{"compound": "a-SiO₂ with OH coverage of 4.1 nm⁻²", "system": "C atom (in C12H33HfN4; bonded to 2 H, N and C; C-N 1.48 Å, C-C 1.52 Å) of reacted Hf(NEtMe)4 (turned into C12H33HfN4 (with H from the slab, on O)), surface coverage 0.69 nm⁻²", "method": "r2SCAN on r2SCAN+rVV10 geometries", "remark": "one small patch, and a learned potential made the glass; the surface is metastable, as it has a lower form; other products may be lower", "Q_Bader of C (ground state) [e]": 0.38, "q_Bader(C) with the core hole (hole charge included) [e]": -0.78, "ΔN_Bader of the adsorbate (core-hole state minus ground state, overestimates charge transfer)": 0.05}